[PBE0-D3(BJ)] gaseous ScF2: dipole moment of the molecule, μ = 2.93 D, highest occupied molecular orbital (HOMO) energy = -5.12 eV, theoretical H-L gap = 2.80 eV, zero-point correction = 9.1 kJ/mol, standard molar entropy at 298 K = 277 J/(mol K), harmonic wavenumber of the strongest infrared band = 715 cm-1
[scalar-relativistic r²SCAN] pair of neutral Ca and Pd atoms in vacuum, sign convention: + for a positive Pd end, state: lowest found: dipole moment μ at an interatomic distance of 0.6 Å = -2.84 D, dipole moment μ at an interatomic distance of 0.7 Å = -0.69 D, dipole moment μ at an interatomic distance of 0.8 Å = -0.80 D, dipole moment μ at an interatomic distance of 0.9 Å = -1.98 D, dipole moment μ at an interatomic distance of 1 Å = -3.19 D, dipole moment μ at an interatomic distance of 1.1 Å = -4.18 D
[PBE0-D3(BJ)] gaseous Si(CH2tBu)F3: dipole moment of the molecule, μ = 2.75 D, highest occupied molecular orbital (HOMO) energy = -9.14 eV, theoretical H-L gap = 8.77 eV, zero-point correction = 419.0 kJ/mol, standard molar entropy at 298 K = 430 J/(mol K), harmonic wavenumber of the strongest infrared band = 954 cm-1
[ωB97X-D3(BJ)] gaseous Pt(SiH3)2Cl2(CO) (remark: a species has a lower, rearranged form): electric dipole magnitude = 5.55 D
[ωB97M-V without VV10//ωB97X-D3(BJ)] gaseous HfCl3(NEt2), name: trichloro(diethylamido)hafnium: permanent dipole moment (PDM) = 3.73 D
[ωB97M-V without VV10//ωB97X-D3(BJ)] gaseous InMe2(NEt2), name: (diethylamido)dimethylindium: permanent dipole moment (PDM) = 0.64 D
[PBE0-D3(BJ)] gaseous Ir(iPr-amd)(cod), cod: 1,5-cyclooctadiene, iPr-amd: N,N'-diisopropylacetamidinato: dipole moment of the molecule, μ = 2.47 D, highest occupied molecular orbital (HOMO) energy = -5.33 eV, theoretical H-L gap = 4.67 eV, zero-point correction = 1124.8 kJ/mol, standard molar entropy at 298 K = 620 J/(mol K), harmonic wavenumber of the strongest infrared band = 1569 cm-1
[PBE0-D3(BJ)] gaseous IrI3 (remark: a ground state's spin is unsure): dipole moment of the molecule, μ = 0.39 D, highest occupied molecular orbital (HOMO) energy = -6.78 eV, theoretical H-L gap = 2.33 eV, zero-point correction = 4.8 kJ/mol, standard molar entropy at 298 K = 401 J/(mol K), harmonic wavenumber of the strongest infrared band = 239 cm-1
[PBE0-D3(BJ)] gaseous SbH2Et: dipole moment of the molecule, μ = 0.93 D, highest occupied molecular orbital (HOMO) energy = -6.90 eV, theoretical H-L gap = 6.40 eV, zero-point correction = 206.3 kJ/mol, standard molar entropy at 298 K = 315 J/(mol K), harmonic wavenumber of the strongest infrared band = 1946 cm-1
[scalar-relativistic r²SCAN] an isolated pair of neutral C and Ni atoms, lowest electronic state found, positive if the Ni end is positive: dipole moment μ at an interatomic distance of 1.4 Å = 1.14 D
[scalar-relativistic r²SCAN] pair of neutral O and V atoms in vacuum, sign convention: + for a positive V end, state: lowest found: dipole moment μ at an interatomic distance of 0.9 Å = -2.91 D, dipole moment μ at an interatomic distance of 1 Å = -2.04 D, dipole moment μ at an interatomic distance of 1.1 Å = -0.96 D, dipole moment μ at an interatomic distance of 1.2 Å = 0.12 D, dipole moment μ at an interatomic distance of 1.3 Å = 1.14 D, dipole moment μ at an interatomic distance of 1.4 Å = 2.07 D
[PBE0-D3(BJ)] gaseous Fe(dmamp)2, dmamp: 1-dimethylamino-2-methyl-2-propoxo (remark: a ground state's spin is unsure): dipole moment of the molecule, μ = 2.40 D, highest occupied molecular orbital (HOMO) energy = -5.04 eV, theoretical H-L gap = 4.72 eV, zero-point correction = 1049.4 kJ/mol, standard molar entropy at 298 K = 635 J/(mol K), harmonic wavenumber of the strongest infrared band = 3006 cm-1
[scalar-relativistic r²SCAN] pair of neutral Ni and In atoms in vacuum, sign convention: + for a positive In end, state: lowest found: dipole moment μ at an interatomic distance of 0.3 Å = 1.39 D, dipole moment μ at an interatomic distance of 0.35 Å = 0.97 D, dipole moment μ at an interatomic distance of 0.4 Å = 1.65 D, dipole moment μ at an interatomic distance of 0.45 Å = 1.43 D, dipole moment μ at an interatomic distance of 0.5 Å = -0.87 D, dipole moment μ at an interatomic distance of 0.6 Å = -0.23 D
[ωB97X-D3(BJ)] gaseous W(CH3CH(CH3)O)Cl5: electric dipole magnitude = 5.31 D
[ωB97M-V without VV10//ωB97X-D3(BJ)] gaseous Mo(CO)4(SMe2), name: tetracarbonyl(dimethyl sulfide)molybdenum: permanent dipole moment (PDM) = 6.02 D
[PBE0-D3(BJ)] gaseous CoCp(CO)(CNMe), CNMe: methyl isocyanide: dipole moment of the molecule, μ = 3.94 D, highest occupied molecular orbital (HOMO) energy = -5.22 eV, theoretical H-L gap = 4.86 eV, zero-point correction = 370.8 kJ/mol, standard molar entropy at 298 K = 460 J/(mol K), harmonic wavenumber of the strongest infrared band = 2263 cm-1
[scalar-relativistic r²SCAN] an isolated pair of neutral Ag and Au atoms, lowest electronic state found, positive if the Au end is positive: dipole moment μ at an interatomic distance of 0.9 Å = 1.49 D, dipole moment μ at an interatomic distance of 1 Å = 0.50 D, dipole moment μ at an interatomic distance of 1.1 Å = 0.07 D, dipole moment μ at an interatomic distance of 1.2 Å = 0.16 D, dipole moment μ at an interatomic distance of 1.3 Å = 1.61 D, dipole moment μ at an interatomic distance of 1.4 Å = 1.13 D
[ωB97M-V without VV10//ωB97X-D3(BJ)] gaseous CH2, name: methylene: permanent dipole moment (PDM) = 0.63 D
[ωB97M-V without VV10//ωB97X-D3(BJ)] gaseous CH3CCl3, name: 1,1,1-trichloroethane: permanent dipole moment (PDM) = 1.74 D, isotropic static electronic polarizability = 10.2 Å³
[scalar-relativistic r²SCAN] pair of neutral F and Bi atoms in vacuum, sign convention: + for a positive Bi end, state: lowest found: dipole moment μ at an interatomic distance of 0.25 Å = -4.52 D, dipole moment μ at an interatomic distance of 0.3 Å = -5.09 D, dipole moment μ at an interatomic distance of 0.35 Å = -0.91 D, dipole moment μ at an interatomic distance of 0.4 Å = -0.98 D, dipole moment μ at an interatomic distance of 0.45 Å = 0.03 D, dipole moment μ at an interatomic distance of 0.5 Å = 1.29 D
[scalar-relativistic r²SCAN] pair of neutral Na and Cd atoms in vacuum, sign convention: + for a positive Cd end, state: lowest found: dipole moment μ at an interatomic distance of 3 Å = -1.19 D
[scalar-relativistic r²SCAN] pair of neutral C and Na atoms in vacuum, sign convention: + for a positive Na end, state: lowest found: dipole moment μ at an interatomic distance of 0.3 Å = -1.12 D, dipole moment μ at an interatomic distance of 0.35 Å = -0.90 D, dipole moment μ at an interatomic distance of 0.4 Å = -0.52 D, dipole moment μ at an interatomic distance of 0.45 Å = -0.15 D, dipole moment μ at an interatomic distance of 0.5 Å = 0.03 D, dipole moment μ at an interatomic distance of 0.6 Å = -0.20 D
[ωB97M-V without VV10//ωB97X-D3(BJ)] gaseous Ag(N2), name: (dinitrogen)silver: permanent dipole moment (PDM) = 0.29 D
[scalar-relativistic r²SCAN] pair of neutral Fe and Ge atoms in vacuum, sign convention: + for a positive Ge end, state: lowest found: dipole moment μ at an interatomic distance of 0.25 Å = -1.16 D, dipole moment μ at an interatomic distance of 0.3 Å = -0.26 D, dipole moment μ at an interatomic distance of 0.35 Å = 1.62 D, dipole moment μ at an interatomic distance of 0.4 Å = -0.44 D, dipole moment μ at an interatomic distance of 0.45 Å = -0.39 D, dipole moment μ at an interatomic distance of 0.5 Å = -0.18 D
[rev-vdW-DF2] gaseous Al(C13H35N3Si3)Cl (C13H35N3Si3 has SMILES C[Si](C)(C)[N-]CCN(CC[N-][Si](C)(C)C)[Si](C)(C)C), from the crystal with space group P21/c, 4 formula units per primitive cell: magnitude of the molecular dipole = 5.50 D, average length of the Al–Cl bonds = 2.157 Å, average length of the Al–N bonds = 1.900 Å
[ωB97M-V without VV10//ωB97X-D3(BJ)] gaseous TiCpF2, name: (cyclopentadienyl)difluorotitanium: permanent dipole moment (PDM) = 2.74 D
[ωB97M-V without VV10//ωB97X-D3(BJ)] gaseous MoMeF3, name: trifluoro(methyl)molybdenum: permanent dipole moment (PDM) = 0.62 D
[ωB97M-V without VV10//ωB97X-D3(BJ)] gaseous Ru(C2Me2)(CO)4, name: (2-butyne)tetracarbonylruthenium: permanent dipole moment (PDM) = 1.86 D
[ωB97X-D3(BJ)] gaseous WO(HCOO)F3: electric dipole magnitude = 2.39 D
[PBE0-D3(BJ)] gaseous WOCl4(C2H4): dipole moment of the molecule, μ = 2.03 D, highest occupied molecular orbital (HOMO) energy = -8.54 eV, theoretical H-L gap = 3.84 eV, zero-point correction = 163.0 kJ/mol, standard molar entropy at 298 K = 465 J/(mol K), harmonic wavenumber of the strongest infrared band = 1015 cm-1
[ωB97M-V without VV10//ωB97X-D3(BJ)] gaseous OsOCl, name: chlorooxoosmium: permanent dipole moment (PDM) = 1.08 D
[ωB97M-V without VV10//ωB97X-D3(BJ)] gaseous C6F14, name: perfluorohexane: permanent dipole moment (PDM) = 0.06 D, isotropic static electronic polarizability = 12.8 Å³